Calculated properties

Within LDA+U, TiGe2O6 (space group C2, #5) is found to have an enthalpy of mixing ΔH_mix from the P3121 end members GeO2 and TiO2 of -5.462 meV atom⁻¹.